Simulation summary

LaB3O6 (space group C2/c), no spin by r2SCAN+rVV10 -> D_calc 4.25 g/cc, cohesive energy (E_coh) 7.04 eV/atom; vs measured: LaB3O6 (C2/c): density = 4.2 g/cm³ (single crystal, X-ray density, X-ray diffraction)
tetragonal Cu2Se2Tl (space group I4/mmm) by HSEsol -> D_calc 8.06 g/cc, energy above the convex hull of competing phases 12 meV per atom
TlCr5Te8 (space group C2/m) by PBE -> D_calc 6.57 g/cc, energy above the convex hull of competing phases 3 meV per atom, cohesive energy (E_coh) 3.21 eV/atom, electronic DOS g(E_F) 0.20 per eV per atom
dolomite-type barium titanium borate by r2SCAN -> D_calc 4.18 g/cc, energy above the convex hull of competing phases -8 meV per atom, cohesive energy (E_coh) 6.67 eV/atom
hexagonal FeO3Rb (space group P63/mmc) by r2SCAN+U -> D_calc 4.13 g/cc, energy above the convex hull of competing phases 113 meV per atom
orthorhombic Cs2HfTe3 (space group Cmcm), non-spin-polarized by PBE -> D_calc 4.91 g/cc, cohesive energy (E_coh) 3.55 eV/atom
orthorhombic B3Ce2Ir6 (space group Pmm2) by PBE -> D_calc 15.35 g/cc, energy above the convex hull of competing phases 3 meV per atom, cohesive energy (E_coh) 7.17 eV/atom, electronic DOS g(E_F) 0.60 per eV per atom
Ba2Cu3O4Cl2 (space group I4/mmm) by r2SCAN+rVV10 -> D_calc 4.79 g/cc, energy above the convex hull of competing phases 14 meV per atom, cohesive energy (E_coh) 4.62 eV/atom
monoclinic Ba5C2O10Sr (space group P2/c) by r2SCAN -> D_calc 5.76 g/cc, energy above the convex hull of competing phases 59 meV per atom, cohesive energy (E_coh) 5.64 eV/atom
monoclinic AlH6LiNa2 (space group P21/c) by r2SCAN -> D_calc 1.47 g/cc, energy above the convex hull of competing phases -14 meV per atom, cohesive energy (E_coh) 2.44 eV/atom; vs measured: AlH6LiNa2 (Fm-3m): density = 1.405 g/cm³
triclinic Bi2CuO5Pb (space group P-1) by r2SCAN -> D_calc 8.18 g/cc, cohesive energy (E_coh) 3.97 eV/atom
monoclinic AgCuF3 (space group C2/c) by r2SCAN -> D_calc 6.13 g/cc, energy above the convex hull of competing phases -18 meV per atom, cohesive energy (E_coh) 3.46 eV/atom